Relaxed structures from a DFT study of N on O's site near the interface of SiO2 on the polar faces of Al0.25Ga0.75N

They can include metastable forms and reference structures, such as a clean host or a free molecule. Learned potentials proposed many of the starting structures, and made any amorphous part.

A periodic cell (Al20Ga59H6N76O72Si33, charge +2, net moment 1 μB), relaxed in r2SCAN:
266
Lattice="11.4786 0 0 -0.4415 11.4701 0 0.8757 -0.6175 24.9292" pbc="T T T"
N 8.515 7.198 0.484
N 2.323 8.825 0.452
N 5.453 7.982 0.589
N 9.431 4.155 0.656
N 6.269 4.894 0.722
N 3.332 5.737 0.692
N 0.179 6.441 0.687
N 7.249 1.905 0.828
N 1.066 3.398 0.834
N 10.777 9.56 0.849
N 7.809 10.369 0.803
N 1.929 0.415 0.852
N 10.424 1.13 0.903
N 4.145 2.69 0.917
N 4.61 11.051 0.966
Ga 8.06 5.403 1.237
Ga 10.321 7.71 1.234
Ga 4.088 9.223 1.244
Ga 11.178 4.696 1.328
Al 5.059 6.194 1.332
Ga 1.934 7.018 1.264
Ga 7.234 8.542 1.285
Al 1.078 10.064 1.276
Ga 6.853 0.113 1.37
Ga 3.713 0.897 1.406
Al 0.635 1.659 1.444
Ga 9.051 2.39 1.371
Ga 2.818 3.994 1.401
Al 9.524 10.864 1.43
Ga 5.927 3.173 1.478
N 8.06 5.456 3.227
N 5.035 6.237 3.245
N 10.297 7.726 3.211
N 7.18 8.501 3.235
N 4.125 9.216 3.241
N 1.123 9.994 3.2
N 6.804 0.101 3.314
N 3.733 0.878 3.346
N 0.651 1.65 3.312
N 8.996 2.409 3.323
N 2.835 4.011 3.341
N 11.192 4.694 3.276
N 1.989 7.018 3.25
N 9.464 10.803 3.301
N 5.929 3.213 3.393
Ga 1.952 0.331 3.903
Ga 10.345 1.134 3.924
Ga 1.057 3.444 3.938
Ga 9.415 4.213 3.912
Al 6.342 4.987 3.901
Al 3.288 5.762 3.894
Ga 0.182 6.484 3.873
Ga 8.536 7.23 3.881
Al 5.453 7.991 3.871
Al 2.392 8.763 3.891
Ga 10.803 9.508 3.861
Ga 7.69 10.28 3.924
Ga 4.594 11.026 3.926
Ga 7.235 1.893 3.967
Ga 4.145 2.683 3.963
N 1.948 0.348 5.842
N 6.342 4.982 5.805
N 3.252 5.768 5.804
N 8.539 7.256 5.843
N 5.436 8.034 5.782
N 2.417 8.748 5.818
N 10.79 9.522 5.814
N 10.334 1.122 5.864
N 7.208 1.849 5.904
N 4.133 2.665 5.898
N 1.013 3.454 5.876
N 9.458 4.221 5.867
N 0.201 6.46 5.852
N 7.641 10.316 5.879
N 4.616 11.016 5.89
Al 1.944 6.99 6.422
Al 6.782 0.096 6.488
Ga 3.715 0.85 6.482
Ga 0.63 1.634 6.479
Ga 8.996 2.408 6.459
Ga 5.917 3.199 6.491
Ga 2.796 3.974 6.456
Al 11.199 4.706 6.451
Ga 8.095 5.472 6.507
Ga 5.028 6.254 6.5
Ga 10.319 7.752 6.458
Ga 7.194 8.514 6.502
Al 4.158 9.262 6.456
Ga 1.069 10.038 6.467
Ga 9.449 10.789 6.455
N 11.194 4.678 8.346
N 1.94 6.969 8.331
N 6.775 0.113 8.389
N 3.684 0.893 8.441
N 0.659 1.585 8.426
N 8.989 2.392 8.385
N 5.879 3.234 8.449
N 2.819 3.929 8.397
N 10.29 7.782 8.417
N 4.193 9.238 8.373
N 1.077 10.103 8.434
N 9.451 10.775 8.397
N 8.047 5.454 8.472
N 5.073 6.253 8.501
N 7.148 8.489 8.474
Al 4.128 2.682 8.941
Ga 0.135 6.472 8.947
Ga 2.394 8.77 8.926
Ga 10.323 1.11 8.987
Ga 7.218 1.913 9.033
Ga 1.044 3.395 9.038
Ga 9.426 4.175 9.019
Ga 3.287 5.694 9.034
Ga 7.672 10.29 9.018
Ga 4.571 11.049 9.037
Al 1.97 0.377 9.062
Al 6.328 4.957 9.134
Ga 8.529 7.249 9.109
Ga 10.795 9.548 9.091
Al 5.432 8.014 9.16
N 4.082 2.743 10.783
N 10.3 1.125 10.892
N 9.447 4.106 10.943
N 0.157 6.503 10.883
N 2.368 8.699 10.86
N 7.7 10.295 10.941
N 1.996 0.403 11.016
N 7.256 1.92 10.988
N 0.986 3.314 10.992
N 3.208 5.729 11.026
N 4.535 11.031 11.029
N 6.32 4.937 11.105
N 8.54 7.253 11.062
N 10.837 9.593 11.103
Al 1.886 6.97 11.198
N 5.347 8.082 11.161
Ga 6.79 0.118 11.544
Ga 3.808 1.014 11.532
Ga 11.21 4.686 11.531
Al 0.55 1.537 11.586
Al 9.015 2.367 11.584
Ga 5.819 3.087 11.588
Ga 2.755 3.906 11.643
Ga 1.194 10.065 11.617
Ga 9.432 10.838 11.574
Ga 8.144 5.425 11.664
Ga 10.337 7.754 11.748
Ga 7.21 8.553 11.715
Al 3.945 9.345 11.67
Ga 4.972 6.226 11.824
O 5.045 1.965 13.024
O 2.626 9.758 13.113
O 11.697 0.925 13.193
H 2.739 3.8 13.175
O 6.935 -0.054 13.315
O 9.314 2.131 13.272
O 11.379 5.119 13.279
H 10.502 7.861 13.275
O 8.7 5.193 13.371
O 7.497 8.919 13.487
O 4.959 6.011 13.645
O 9.063 11.031 13.779
Si 10.287 1.067 13.989
Si 7.469 10.413 14.087
Si 10.086 5.205 14.219
Si 5.17 2.267 14.639
O 3.24 7.684 14.594
Si 2.974 9.268 14.681
O 6.361 3.393 14.759
O 4.377 10.024 14.868
Si 4.104 6.349 14.976
O 3.694 2.728 15.118
O 10.057 6.543 15.162
O 10.146 3.99 15.265
O 2.957 5.226 15.271
O 10.618 1.442 15.521
O 5.557 1.012 15.561
O 6.86 10.477 15.604
O 1.133 3.227 15.726
O 1.885 9.542 15.841
Si 2.668 3.74 15.852
O 7.727 5.561 15.861
Si 5.299 10.911 15.859
Si 11.053 2.93 16.055
Si 7.09 4.048 16.064
O 5.001 6.582 16.348
Si 8.904 6.646 16.285
O 8.597 8.245 16.509
O 10.908 9.591 16.63
O 8.103 2.985 16.747
O 5.89 4.261 17.133
Si 0.954 9.376 17.174
Si 9.461 9.357 17.331
O 4.69 10.589 17.32
O 2.982 3.744 17.417
O 10.586 3.025 17.614
O 8.651 10.741 17.61
Si 5.547 5.75 17.672
O 9.428 6.151 17.737
O 1.085 7.928 17.933
Si 9.024 2.938 18.094
O 1.356 10.539 18.253
O 6.889 6.265 18.485
O 4.361 5.606 18.75
Si 3.1 4.58 18.776
O 9.827 8.878 18.843
Si 5.268 -0.436 18.873
Si 8.412 0.007 18.898
O 8.825 1.554 18.899
Si 8.394 5.753 18.927
O 6.839 -0.139 18.988
O 1.79 5.514 18.972
O 8.533 4.14 19.077
O 4.443 0.926 19.181
Si 1.371 7.042 19.286
Si 1.585 -0.39 19.781
O 4.376 9.751 19.792
O 3.325 3.421 19.869
O 2.031 1.144 20.018
O 2.607 7.753 20.056
Si 3.502 1.846 20.157
Si 9.866 9.813 20.171
O 11.061 10.89 20.17
O 8.885 6.463 20.292
O 11.555 6.909 20.275
O 8.48 10.679 20.264
Si 3.206 9.095 20.713
O 2.017 10.189 20.815
Si 10.161 7.114 21.05
O 9.955 8.708 21.324
O 5.993 0.025 21.587
O 4.186 1.861 21.628
O 3.689 8.738 22.244
Ga 6.603 10.266 22.238
Si 5.295 1.128 22.536
O 10.118 6.49 22.578
N 6.264 8.543 22.648
O 5.409 4.253 23.189
O 11.504 4.281 23.245
O 1.634 7.276 23.198
O 8.813 4.025 23.334
O 2.796 4.689 23.33
O 6.423 1.935 23.367
O 10.311 1.878 23.366
O 7.441 6.201 23.402
O 7.831 10.877 23.387
O 1.7 0.851 23.474
O 4.687 6.665 23.507
O 4.354 0.286 23.642
O 8.626 8.336 23.567
Si 2.746 8.357 23.552
O 10.401 10.32 23.61
Ga 7.049 3.718 23.697
Ga 1.227 5.553 23.658
Si 8.973 6.748 23.687
Si 6.197 7.244 23.716
O 1.978 9.799 23.717
Si 10.255 3.431 23.762
Si 4.24 5.102 23.816
Ga 11.416 0.566 23.852
Si 2.832 -0.134 24.012
Si 8.917 9.865 23.98
H 8.062 1.261 24.733
H 1.972 2.77 24.737
H 5.141 2.071 24.831
H 11.613 9.036 24.757

A periodic cell (Al20Ga59H6N76O72Si33, charge +2, net moment 1 μB), relaxed in r2SCAN:
266
Lattice="11.4786 0 0 -0.4415 11.4701 0 0.8757 -0.6175 24.9292" pbc="T T T"
N 8.381 7.186 0.44
N 2.271 8.764 0.543
N 9.351 4.142 0.642
N 5.326 7.932 0.594
N 4.557 11.028 0.567
N 6.184 4.878 0.731
N 3.226 5.655 0.74
N 0.101 6.419 0.673
N 1.819 0.331 0.807
N 7.173 1.881 0.839
N 0.979 3.34 0.817
N 10.715 9.531 0.796
N 7.709 10.296 0.811
N 10.318 1.093 0.874
N 4.08 2.654 0.959
Ga 7.978 5.389 1.23
Ga 10.222 7.684 1.199
Ga 6.726 0.071 1.338
Ga 3.677 0.808 1.304
Ga 11.103 4.66 1.317
Ga 1.854 6.962 1.321
Ga 7.131 8.497 1.29
Ga 4.053 9.282 1.265
Al 1.001 10.011 1.311
Al 0.543 1.596 1.414
Ga 8.968 2.367 1.367
Ga 2.724 3.91 1.446
Al 4.958 6.15 1.358
Al 9.425 10.819 1.393
Ga 5.86 3.145 1.487
N 7.991 5.429 3.214
N 10.223 7.696 3.179
N 7.099 8.462 3.232
N 4.065 9.201 3.233
N 1.051 9.951 3.206
N 6.725 0.068 3.281
N 3.674 0.821 3.271
N 0.583 1.608 3.282
N 8.935 2.38 3.312
N 11.128 4.663 3.26
N 4.958 6.204 3.255
N 1.921 6.979 3.274
N 9.395 10.765 3.269
N 5.866 3.184 3.396
N 2.76 3.964 3.365
Ga 1.9 0.302 3.877
Ga 10.28 1.094 3.902
Ga 7.172 1.854 3.948
Ga 4.082 2.622 3.937
Ga 0.98 3.399 3.933
Ga 9.347 4.184 3.901
Al 6.276 4.956 3.902
Al 3.22 5.717 3.91
Ga 0.106 6.453 3.872
Ga 8.465 7.201 3.871
Al 5.38 7.963 3.874
Al 2.336 8.733 3.892
Ga 10.725 9.475 3.853
Ga 7.614 10.254 3.897
Ga 4.531 11.003 3.921
N 1.901 0.317 5.818
N 10.283 1.089 5.839
N 9.407 4.194 5.849
N 6.288 4.956 5.798
N 3.2 5.735 5.807
N 0.147 6.433 5.843
N 8.487 7.23 5.826
N 5.38 8.007 5.777
N 2.37 8.719 5.811
N 10.735 9.492 5.8
N 7.16 1.819 5.883
N 4.081 2.624 5.874
N 0.957 3.42 5.863
N 7.589 10.291 5.856
N 4.565 10.989 5.881
Ga 8.949 2.376 6.437
Ga 2.749 3.935 6.44
Al 11.148 4.676 6.437
Al 1.896 6.963 6.417
Ga 10.264 7.725 6.449
Ga 1.018 10.008 6.448
Ga 9.396 10.762 6.439
Al 6.735 0.071 6.473
Ga 3.665 0.82 6.473
Ga 0.577 1.6 6.458
Ga 5.866 3.166 6.471
Ga 8.045 5.445 6.493
Ga 4.979 6.227 6.498
Ga 7.143 8.491 6.486
Al 4.109 9.237 6.451
N 11.161 4.654 8.324
N 1.911 6.948 8.323
N 6.741 0.093 8.371
N 3.646 0.867 8.431
N 0.622 1.559 8.402
N 8.955 2.368 8.361
N 5.842 3.208 8.427
N 2.792 3.902 8.378
N 8.01 5.431 8.449
N 10.25 7.755 8.405
N 4.155 9.217 8.367
N 1.038 10.071 8.42
N 9.417 10.752 8.383
N 5.038 6.235 8.493
N 7.112 8.47 8.454
Al 4.097 2.659 8.931
Ga 0.101 6.451 8.917
Ga 2.361 8.748 8.92
Al 1.927 0.349 9.028
Ga 10.286 1.09 8.966
Ga 7.186 1.896 9.013
Ga 1.016 3.373 9.007
Ga 9.39 4.152 8.987
Ga 3.256 5.665 9.023
Ga 7.635 10.27 8.997
Ga 4.543 11.028 9.016
Al 6.295 4.931 9.109
Ga 8.484 7.226 9.086
Al 5.405 7.997 9.147
Ga 10.753 9.52 9.068
N 4.074 2.707 10.776
N 10.289 1.113 10.88
N 9.417 4.104 10.905
N 0.154 6.477 10.854
N 2.354 8.682 10.869
N 7.68 10.283 10.92
N 1.962 0.371 10.978
N 7.248 1.909 10.969
N 0.989 3.3 10.954
N 3.2 5.706 11.021
N 8.503 7.226 11.046
N 4.524 11.016 11.014
N 6.298 4.911 11.064
N 10.811 9.559 11.115
Al 1.879 6.944 11.177
N 5.341 8.079 11.151
Ga 11.195 4.656 11.441
Ga 6.781 0.111 11.517
Ga 3.768 0.974 11.454
Al 0.546 1.541 11.543
Al 9.01 2.371 11.539
Ga 9.416 10.831 11.529
Ga 5.807 3.07 11.579
Ga 2.742 3.874 11.649
Ga 8.124 5.386 11.612
Ga 1.173 10.043 11.582
Ga 10.313 7.715 11.71
Ga 7.211 8.545 11.703
Al 3.94 9.332 11.663
Ga 4.981 6.206 11.775
O 5.103 2.045 13.065
O 2.691 9.803 13.123
O 11.743 1.016 13.185
O 9.355 2.238 13.245
H 2.761 3.739 13.169
O 11.356 5.11 13.209
O 6.964 -0.064 13.289
O 8.633 5.221 13.364
O 7.637 8.945 13.466
O 5.104 6.024 13.6
O 9.119 11.115 13.749
Si 10.326 1.162 13.948
Si 7.554 10.451 14.044
Si 10.04 5.142 14.082
H 10.127 7.462 14.44
O 3.422 7.755 14.496
Si 5.25 2.343 14.662
Si 3.1 9.32 14.669
O 6.428 3.49 14.775
Si 4.229 6.398 14.896
O 4.462 10.129 14.9
O 10.054 6.67 15.022
O 3.035 5.317 15.141
O 3.802 2.805 15.23
O 10.204 4.191 15.342
O 10.64 1.585 15.479
O 5.689 1.093 15.581
O 1.195 3.323 15.622
O 6.998 10.53 15.575
Si 2.721 3.866 15.788
O 7.797 5.677 15.848
Si 5.45 10.988 15.849
O 2.055 9.469 15.901
Si 11.131 3.045 16.019
Si 7.16 4.14 16.06
O 5.1 6.636 16.291
Si 8.916 6.761 16.306
O 8.776 8.37 16.491
O 8.214 3.11 16.713
O 11.126 9.6 16.711
O 5.992 4.353 17.163
Si 1.173 9.355 17.265
O 4.981 10.619 17.346
O 2.893 4.047 17.361
Si 9.651 9.454 17.381
O 10.706 3.144 17.587
Si 5.641 5.86 17.642
O 8.845 10.84 17.602
O 9.545 6.239 17.687
Si 9.139 3.057 18.055
O 1.266 7.927 18.08
O 1.655 10.499 18.326
O 7.006 6.394 18.42
O 4.454 5.759 18.721
O 8.934 1.685 18.843
Si 3.216 4.699 18.773
Si 5.569 -0.461 18.902
Si 8.664 0.114 18.931
Si 8.495 5.854 18.894
O 9.98 8.959 18.889
O 8.634 4.251 19.039
O 7.11 -0.14 19.141
O 4.684 0.861 19.21
O 1.948 5.576 19.265
Si 1.509 7.11 19.489
O 3.595 3.425 19.666
Si 1.927 -0.398 19.849
O 4.728 9.648 19.75
O 2.244 1.181 19.949
Si 3.721 1.875 20.059
O 8.979 6.56 20.247
Si 10.107 9.883 20.235
O 9.375 -0.499 20.25
O 2.737 7.863 20.267
O 11.484 10.704 20.337
O 11.651 6.998 20.423
Si 3.573 9.152 20.74
O 2.526 10.362 20.894
Si 10.197 7.191 21.107
O 9.984 8.769 21.375
O 4.348 2.018 21.53
O 5.707 -0.201 22.046
O 4.128 8.594 22.337
Si 5.198 1.208 22.606
O 10.004 6.55 22.61
N 5.59 8.61 22.811
O 5.323 4.279 23.218
O 11.392 4.321 23.206
O 1.754 7.216 23.161
O 10.2 1.908 23.339
O 7.224 6.225 23.312
O 1.489 0.605 23.368
O 6.393 1.963 23.397
O 8.727 4.115 23.351
O 2.67 4.521 23.383
O 8.335 8.323 23.513
Ga 5.886 10.365 23.487
O 7.622 10.865 23.524
O 4.413 6.598 23.603
O 2.324 9.72 23.559
O 10.204 10.279 23.588
O 4.069 0.69 23.724
Ga 6.971 3.729 23.724
Ga 1.167 5.525 23.659
Si 8.781 6.747 23.651
Si 2.903 8.184 23.68
Ga 11.224 0.524 23.83
Si 10.163 3.458 23.752
Si 5.96 7.193 23.756
Si 4.09 4.982 23.889
Si 2.729 -0.178 23.972
Si 8.727 9.825 23.975
H 7.991 1.244 24.744
H 1.92 2.752 24.723
H 11.549 9.005 24.704
H 5.039 2.082 24.876

A periodic cell (Al20Ga59H6N76O72Si33, charge +3), relaxed in r2SCAN:
266
Lattice="11.4786 0 0 -0.4415 11.4701 0 0.8757 -0.6175 24.9292" pbc="T T T"
N 8.386 7.178 0.446
N 2.278 8.758 0.55
N 5.33 7.926 0.604
N 4.564 11.023 0.578
N 9.357 4.136 0.658
N 6.188 4.873 0.743
N 0.106 6.414 0.68
N 1.828 0.328 0.819
N 0.985 3.336 0.828
N 3.23 5.651 0.752
N 10.722 9.523 0.806
N 7.714 10.287 0.824
N 10.324 1.087 0.886
N 7.178 1.876 0.853
N 4.086 2.651 0.97
Ga 7.982 5.385 1.229
Ga 10.224 7.676 1.196
Ga 6.733 0.063 1.337
Ga 3.684 0.803 1.302
Ga 11.11 4.656 1.318
Ga 1.859 6.958 1.32
Ga 7.135 8.487 1.289
Ga 4.058 9.276 1.266
Al 1.009 10.006 1.31
Al 0.55 1.591 1.414
Ga 8.976 2.361 1.369
Al 4.962 6.146 1.364
Al 9.432 10.81 1.391
Ga 5.865 3.141 1.492
Ga 2.73 3.907 1.451
N 7.996 5.425 3.226
N 10.227 7.693 3.186
N 7.104 8.456 3.24
N 4.07 9.198 3.242
N 1.057 9.949 3.212
N 6.729 0.063 3.291
N 3.679 0.819 3.28
N 0.587 1.606 3.291
N 8.939 2.376 3.324
N 11.133 4.661 3.269
N 4.963 6.201 3.267
N 1.924 6.977 3.283
N 9.4 10.761 3.277
N 5.87 3.18 3.407
N 2.765 3.961 3.376
Ga 1.907 0.297 3.877
Ga 10.286 1.088 3.902
Ga 4.085 2.618 3.94
Ga 0.986 3.396 3.936
Ga 9.354 4.18 3.901
Al 6.28 4.953 3.907
Al 3.224 5.715 3.914
Ga 0.112 6.452 3.871
Ga 8.471 7.198 3.873
Al 5.383 7.959 3.879
Al 2.341 8.73 3.895
Ga 10.734 9.47 3.85
Ga 7.62 10.246 3.895
Ga 4.534 10.997 3.923
Ga 7.176 1.848 3.95
N 1.903 0.322 5.825
N 10.285 1.091 5.847
N 6.291 4.957 5.81
N 3.201 5.738 5.818
N 8.49 7.231 5.837
N 5.38 8.008 5.789
N 2.37 8.722 5.821
N 10.739 9.496 5.805
N 7.161 1.819 5.893
N 4.083 2.627 5.884
N 0.96 3.423 5.874
N 9.409 4.196 5.859
N 0.148 6.438 5.851
N 7.59 10.289 5.862
N 4.564 10.991 5.889
Ga 8.948 2.379 6.441
Ga 2.753 3.939 6.446
Al 11.151 4.682 6.441
Al 1.896 6.967 6.422
Ga 10.268 7.728 6.448
Ga 9.396 10.762 6.437
Al 6.733 0.068 6.476
Ga 3.668 0.824 6.479
Ga 0.582 1.604 6.464
Ga 5.867 3.168 6.475
Ga 8.046 5.446 6.496
Ga 4.979 6.229 6.506
Ga 7.141 8.489 6.488
Al 4.107 9.239 6.46
Ga 1.022 10.012 6.455
N 11.16 4.667 8.335
N 1.905 6.956 8.335
N 6.739 0.094 8.38
N 3.649 0.877 8.437
N 0.623 1.568 8.411
N 8.953 2.375 8.367
N 5.842 3.214 8.436
N 2.788 3.912 8.391
N 10.251 7.773 8.41
N 4.15 9.223 8.379
N 1.041 10.084 8.428
N 9.414 10.76 8.382
N 8.014 5.439 8.457
N 5.035 6.237 8.506
N 7.109 8.476 8.462
Al 4.097 2.663 8.94
Ga 0.103 6.46 8.928
Ga 2.357 8.755 8.943
Al 1.935 0.36 9.048
Ga 10.289 1.092 8.974
Ga 7.185 1.897 9.02
Ga 1.014 3.379 9.015
Ga 9.394 4.158 9.004
Ga 3.25 5.677 9.037
Ga 7.64 10.276 9.009
Ga 4.537 11.033 9.035
Al 6.297 4.937 9.123
Ga 8.491 7.233 9.088
Ga 10.762 9.538 9.083
Al 5.396 8.002 9.159
N 4.062 2.734 10.787
N 10.279 1.121 10.876
N 9.422 4.104 10.921
N 11.596 6.518 10.863
N 2.339 8.693 10.89
N 7.679 10.294 10.926
N 1.972 0.399 10.994
N 7.236 1.917 10.97
N 0.965 3.319 10.965
N 3.179 5.721 11.036
N 8.505 7.258 11.038
N 4.515 11.028 11.027
N 6.307 4.925 11.082
N 10.812 9.6 11.104
Al 1.852 6.962 11.225
N 5.326 8.085 11.153
Ga 6.767 0.119 11.531
Ga 3.78 1.002 11.518
Ga 11.182 4.681 11.5
Al 0.535 1.546 11.553
Al 8.995 2.368 11.568
Ga 5.805 3.087 11.598
Ga 2.729 3.895 11.639
Ga 1.177 10.077 11.625
Ga 9.404 10.845 11.586
Ga 8.125 5.415 11.653
Ga 10.293 7.755 11.707
Ga 7.184 8.554 11.707
Al 3.924 9.346 11.69
Ga 4.969 6.221 11.796
O 5.077 2.016 13.047
O 2.662 9.837 13.13
O 11.718 0.967 13.169
H 2.688 3.734 13.17
O 11.441 5.182 13.221
O 6.969 -0.044 13.294
O 9.318 2.159 13.252
O 8.758 5.291 13.338
H 10.421 7.899 13.252
O 7.546 8.942 13.461
O 5.083 6.002 13.602
O 9.111 11.06 13.722
Si 10.312 1.115 13.965
Si 7.527 10.438 14.059
Si 10.145 5.277 14.166
O 3.409 7.758 14.431
Si 5.248 2.344 14.656
O 6.439 3.477 14.722
Si 3.084 9.319 14.678
Si 4.197 6.401 14.895
O 4.455 10.121 14.886
O 3 5.316 15.12
O 10.164 6.61 15.119
O 3.796 2.827 15.184
O 10.211 4.046 15.185
O 10.658 1.503 15.489
O 5.659 1.088 15.573
O 1.199 3.273 15.609
O 6.977 10.537 15.582
Si 2.704 3.861 15.783
O 7.813 5.683 15.823
O 2.067 9.452 15.921
Si 5.424 10.985 15.857
Si 11.126 2.998 15.988
Si 7.171 4.163 16.012
O 5.055 6.655 16.282
Si 9.013 6.746 16.253
O 8.782 8.353 16.49
O 8.196 3.109 16.678
O 11.135 9.617 16.727
O 5.966 4.363 17.084
O 2.884 4.041 17.349
Si 1.165 9.345 17.281
O 4.95 10.616 17.347
Si 9.649 9.429 17.368
O 10.681 3.154 17.544
Si 5.629 5.856 17.617
O 8.841 10.82 17.587
O 9.527 6.235 17.7
Si 9.116 3.058 18.023
O 1.266 7.915 18.089
O 1.666 10.482 18.346
O 6.974 6.374 18.419
O 4.443 5.74 18.701
O 8.921 1.677 18.801
Si 3.206 4.687 18.767
Si 8.664 0.105 18.905
Si 8.472 5.847 18.876
O 9.982 8.949 18.886
Si 5.124 10.999 18.905
O 8.603 4.238 19.019
O 7.109 -0.157 19.125
O 4.682 0.849 19.227
O 1.94 5.56 19.272
Si 1.497 7.094 19.493
O 3.583 3.41 19.658
O 4.726 9.636 19.756
Si 1.922 -0.414 19.864
O 2.24 1.165 19.972
Si 3.714 1.865 20.065
O 9.379 -0.491 20.233
Si 10.097 9.875 20.226
O 8.952 6.536 20.251
O 2.729 7.843 20.281
O 11.639 6.992 20.429
O 11.484 10.68 20.361
Si 3.563 9.137 20.732
O 2.526 10.35 20.914
Si 10.172 7.183 21.089
O 9.949 8.761 21.371
O 4.344 2.02 21.54
O 5.722 -0.194 22.045
O 4.127 8.589 22.352
Si 5.201 1.21 22.606
O 10.001 6.545 22.607
N 5.574 8.61 22.836
O 5.322 4.259 23.234
O 11.397 4.307 23.223
O 1.756 7.21 23.175
O 7.222 6.212 23.321
O 1.495 0.614 23.391
O 10.189 1.895 23.366
O 6.397 1.957 23.413
O 8.732 4.116 23.374
O 2.669 4.51 23.402
O 8.325 8.312 23.531
Ga 5.896 10.369 23.48
O 7.632 10.862 23.543
O 4.421 6.583 23.61
Si 8.783 6.735 23.647
O 2.315 9.715 23.578
O 10.215 10.263 23.613
O 4.082 0.676 23.734
Ga 6.976 3.725 23.725
Ga 1.168 5.521 23.655
Si 2.903 8.183 23.683
Ga 11.226 0.513 23.828
Si 10.166 3.449 23.762
Si 5.962 7.183 23.762
Si 4.092 4.973 23.897
Si 2.735 -0.181 23.978
Si 8.732 9.811 23.982
H 1.927 2.751 24.733
H 11.557 8.997 24.713
H 7.999 1.24 24.757
H 5.049 2.079 24.886
